Computed values

crystal	system	theory	remark	dissociation energy at 0 K [eV]
gas-phase dissociation SnMe2I⁻ → SnMeI + CH3⁻	-	ωB97M-V//ωB97X-D3(BJ)	not checked against measurements	3.82
gas-phase dissociation InH2(iPr)⁺ → InH(iPr) + H⁺	-	ωB97M-V//ωB97X-D3(BJ)	not checked against measurements	8.66
gas-phase dissociation NMe2Pr⁺ → (CH3)2NCHCH2CH3⁺ + H	parent molecule: N,N-dimethylpropylamine	ωB97M-V//ωB97X-D3(BJ)	not checked against measurements	1.35
gas-phase dissociation nBuSH⁺ → CH3CH2CH2CHSH + H⁺	parent molecule: 1-butanethiol	ωB97M-V//ωB97X-D3(BJ)	not checked against measurements	8.45
gas-phase fragmentation of SF2Br⁺ to Br⁺ and neutral SF2	-	ωB97M-V//ωB97X-D3(BJ)	not checked against measurements	4.17
reaction AlCl(NH2)⁺(g) → Al(NH2)⁺(g) + Cl(g)	-	ωB97M-V//ωB97X-D3(BJ)	not checked against measurements	4.49
gas-phase dissociation CoCp(NH3)⁺ → CoCp⁺ + NH3	-	ωB97M-V//ωB97X-D3(BJ)	not checked against measurements	2.25
the gas-phase dissociation SOCl2⁻ → SOCl⁻ + Cl	-	ωB97M-V//ωB97X-D3(BJ)	not checked against measurements; a ground state's spin is unsure	2.79
gas-phase dissociation HfCp(OMe)⁻ → HfCp + OCH3⁻	-	ωB97M-V//ωB97X-D3(BJ)	not checked against measurements	4.00
the gas-phase dissociation Zn(NHtBu)2⁻ → Zn(NHtBu) + NHtBu⁻	-	ωB97M-V//ωB97X-D3(BJ)	not checked against measurements; the ion is at best metastable	2.52
gas-phase dissociation NiCp(OH)⁺ → NiCp + OH⁺	-	ωB97M-V//ωB97X-D3(BJ)	not checked against measurements; spin-contaminated	8.72
gas-phase reaction CHClBr⁻ → CClBr + H⁻	-	ωB97M-V//ωB97X-D3(BJ)	not checked against measurements	4.45
gas-phase dissociation Mg(OH)(OtBu)⁺ → Mg(OtBu)⁺ (rearranged) + OH	-	ωB97M-V//ωB97X-D3(BJ)	not checked against measurements	2.87
the gas-phase dissociation Ru(EtCp)Me⁻ → RuMe + EtCp⁻	-	ωB97M-V//ωB97X-D3(BJ)	not checked against measurements; a ground state's spin is unsure	2.61
gas-phase dissociation InMe2(OiPr)⁺ → InMe2 + OiPr⁺ (rearranged)	-	ωB97M-V//ωB97X-D3(BJ)	not checked against measurements	0.91
gas-phase dissociation TaF5(PMe3)⁻ → TaF4(PMe3) + F⁻	-	ωB97M-V//ωB97X-D3(BJ)	not checked against measurements	3.51
gas-phase dissociation TaEtCl2⁺ (rearranged) → TaEtCl + Cl⁺	-	ωB97M-V//ωB97X-D3(BJ)	not checked against measurements; a ground state's spin is unsure	10.99
gas-phase dissociation IrCp(PMe3)⁻ → Ir(PMe3) + Cp⁻	-	ωB97M-V//ωB97X-D3(BJ)	not checked against measurements	2.09
the gas-phase dissociation Ti(OMe)3(SMe)⁺ → Ti(OMe)2(SMe) + OCH3⁺ (rearranged)	-	ωB97M-V//ωB97X-D3(BJ)	not checked against measurements	3.29
gas-phase dissociation SiCl2(OtBu)⁻ → SiCl2⁻ + OtBu	-	ωB97M-V//ωB97X-D3(BJ)	not checked against measurements	4.44
gas-phase dissociation GeMe3Cl⁻ (in loosely held pieces) → GeMe3 + Cl⁻	-	ωB97M-V//ωB97X-D3(BJ)	not checked against measurements; the ion is at best metastable; a dipole-bound anion wouldn't show in this basis	0.50
gas-phase dissociation SiPhF2⁻ → SiF2⁻ + Ph	-	ωB97M-V//ωB97X-D3(BJ)	not checked against measurements	3.81
gas-phase fragmentation of PF4⁺ to F⁺ and neutral PF3	-	ωB97M-V//ωB97X-D3(BJ)	not checked against measurements	12.17
the gas-phase dissociation SiMe3(NHtBu)⁺ → SiMe2(NHtBu) + CH3⁺	-	ωB97M-V//ωB97X-D3(BJ)	not checked against measurements	5.85